Simulation summary

The (110) surface of Ac (Fm-3m) (5.9 Å film) was studied in r²SCAN (remark: doubtful), where its DOS near EF (about ±0.2 eV) equals 1.975 states/eV per atom.

Within r²SCAN, Ag2Cu2Al (I4mm) is found to have a DOS near EF (about ±0.2 eV) of 0.243 states/eV per atom.

the hexagonal niobium disilicide (0001) surface (film 6.6 angstroms in thickness) was studied in DFT-LDA, where its DOS near EF (about ±0.2 eV) equals 0.899 states/eV per atom.

Within PW91, the hexagonal close-packed elemental ruthenium (10-10) surface (film 14.1 angstroms in thickness) is found to have a DOS near EF (about ±0.2 eV) of 1.219 states/eV per atom.

Within GGA-PBEsol, the HfNbCN (11-20) surface (R3m) (film 9.6 angstroms in thickness) (remark: doubtful) is found to have a DOS near EF (about ±0.2 eV) of 0.278 states/eV per atom.

The (010) surface plane of zirconium titanium silicide ZrTiSi2 (Pmn21) (film 13.4 angstroms in thickness) was studied in DFT-LDA, where its DOS near EF (about ±0.2 eV) equals 0.556 states/eV per atom.

The (001) surface of Nb2CN (Pmmn) (6.3 Å film) was studied in GGA-PBEsol, where its DOS near EF (about ±0.2 eV) equals 0.571 states/eV per atom.

TiSSe (P63mc) was studied in optB88-vdW, where its DOS near EF (about ±0.2 eV) equals 0.192 states/eV per atom.

TaNbAsP (Imm2) was studied in DFT-LDA, where its DOS near EF (about ±0.2 eV) equals 0.154 states/eV per atom and its ⟨vF⟩ equals 3.354 10⁵ m/s.

Within GGA-PBEsol, the MoSi2-type Hf2Cu (001) surface (film 5.6 angstroms in thickness) is found to have a DOS near EF (about ±0.2 eV) of 2.321 states/eV per atom.

Within DFT-LDA, the MnSiSb2 (11-20) surface (P3m1) (film 5.9 angstroms in thickness) (remark: doubtful) is found to have a DOS near EF (about ±0.2 eV) of 0.339 states/eV per atom, a degree of spin polarisation around EF of 46.96 % and a maximum spin magnetic moment on a single atom of 2.486 μB.

LiNiCdIn intermetallic (F-43m) was studied in GGA-PBE, where its DOS near EF (about ±0.2 eV) equals 0.383 states/eV per atom and its ⟨vF⟩ equals 8.687 10⁵ m/s.